Computed values

formula, space group, system, method, remark, result
monoclinic HfO2, P21/c, "La on Hf's site next to Sc on Hf's site, charge -1, spin 1/2, about C1 symmetry", HSE06 hybrid DFT, this charge is never the stable one, net spin on all the Hf atoms -0.02 electrons; net spin on all the La atoms 0.02 electrons; net spin on all the O atoms 1.01 electrons; net spin on all the Sc atoms -0.01 electrons
ordered Hf0.5Zr0.5O2, Pc, "scandium-silicon pair (Sc_{Hf}–Si_{Hf}), polar orthorhombic phase, alternating Hf/Zr (001) layers, charge state 0, S = 1/2, approximately C1 symmetry", HSE06 hybrid DFT, "a lower, rearranged state exists", net spin on all the Hf atoms 0.00 electrons; net spin on all the O atoms 1.02 electrons; net spin on all the Sc atoms 0.00 electrons; net spin on all the Si atoms -0.01 electrons; net spin on all the Zr atoms -0.01 electrons